conversion of H2O + Sn(OH)3(OIn(OH)2(H2O)) to In(OH)3(H2O) + Sn(OH)4 in water, 1 molar in pure water, molecules treated as undissociated, explicit solvent omitted; r2SCAN-D4/SMD//B3LYP-D4 (remark: checked against only a few measurements); ΔG at 25 °C: 1.7 kJ mol⁻¹
conversion of Si(CH3)3(NHSi(NH2)3) and H2O into Si(CH3)3(NH2) and Si(OH)(NH2)3 in water, 1 molar in pure water, molecules treated as undissociated, explicit solvent omitted; ωB97M-V/C-PCM//B3LYP-D4 (remark: checked against only a few measurements); ΔG at 25 °C: -47.4 kJ mol⁻¹
the aqueous reaction HOOCCOOH + Zn(OH)(OSn(OH)3)(H2O)2 → Sn(OH)3(OC(O)(C(O)(OH))) + Zn(OH)2(H2O)2, undissociated molecules at 1 mol/L in pure water, no explicit solvent; ωB97M-V/C-PCM//B3LYP-D4 (remark: checked against only a few measurements); ΔG at 25 °C: 6.6 kJ mol⁻¹
H2O2(aq) + Zn(OH)(OIn(OH)2(H2O))(H2O)2(aq) → In(OH)2(OOH)(H2O)(aq) + Zn(OH)2(H2O)2(aq), 1 molar in pure water, molecules treated as undissociated, explicit solvent omitted; ωB97M-V/SMD//B3LYP-D4 (remark: checked against only a few measurements); ΔG at 25 °C: 71.1 kJ mol⁻¹; electronic energy of reaction: 94.7 kJ mol⁻¹